Crystal	Symmetry	System	Theory	Remark	Result
RuSi (ruthenium monosilicide)	Pm-3m	vacancy-assisted Ge migration, on the Ru sublattice, in a pair with one Ru vacancy	optB86b-vdW on r2SCAN geometries	not checked against measurements; an upper bound; activation energies built on it missed their lab check	3D migration barrier 2.88 eV; peak energy of the highest impurity–vacancy exchange step, measured from the most strongly bound impurity–vacancy pair 0.66 eV
Si-site vacancy at the Si/W-terminated (110) facet of WSi2 (C11b)	-	bulk-terminated surface	RPBE	the same calculation in r2SCAN missed its lab check on pure metals' adatoms; this ideal face wouldn't be stable in equilibrium	migration barrier along [-110] 0.60 eV; migration energy Em for motion across [-110] 0.60 eV
Ni2Si (dinickel silicide)	Pnma	diffusion of interstitial Mg, b is the shortest and c the longest lattice vector	DFT (r2SCAN)	not checked against measurements; the whole cell distorts, so it may depend on the cell's size	migration energy along [010] 1.36 eV; 3D migration barrier 1.81 eV; highest saddle-point energy along the Mg diffusion path relative to bulk Mg 5.23 eV
rutile germanium oxide	-	diffusion of O-site Cl via O vacancies, path: the lowest for long-range travel, charge +3	DFT (r2SCAN)	the pair may not be bound; not checked against measurements	migration barrier 1.84 eV
migration of N interstitials along the (101) twin boundary in NiSi with the MnP structure	-	-	DFT (r2SCAN)	not checked against measurements; a path might leave an antisite behind; some host atoms leave their sites in the lowest form	migration barrier along [010] 1.55 eV; minimum migration barrier over directions, relative to the bulk value 0.67 eV; migration barrier in the easiest direction minus the bulk's, plus the segregation energy -0.97 eV
NbSi2 (niobium disilicide)	P6222	vacancy-assisted Cu migration, on the Si sublattice, in a pair with one Si vacancy	PBEsol on r2SCAN geometries	not checked against measurements; activation energies built on it missed their lab check	migration energy along [001] 0.82 eV; upper-bound activation energy for migration in three dimensions 1.01 eV; peak energy of the highest impurity–vacancy exchange step, measured from the most strongly bound impurity–vacancy pair 0.82 eV
V2N (divanadium nitride)	P-31m	vacancy-assisted Sn migration, on the V sublattice, in a pair with one V vacancy	RPBE on r2SCAN geometries	not checked against measurements; activation energies built on it missed their lab check	migration energy along [001] 3.47 eV; upper-bound activation energy for migration in three dimensions 3.47 eV; peak energy of the highest impurity–vacancy exchange step, measured from the most strongly bound impurity–vacancy pair 3.41 eV
diffusion of the pair of substitutional P and a vacancy on Si sites along the (112)[1-10] symmetric tilt grain boundary in C11b MoSi2	-	-	RPBE	not checked against measurements	migration barrier along [1-10] 1.72 eV; migration barrier along [11-1] 2.40 eV; minimum migration barrier over directions, relative to the bulk value 0.95 eV; migration barrier in the easiest direction minus the bulk's, plus the segregation energy -0.88 eV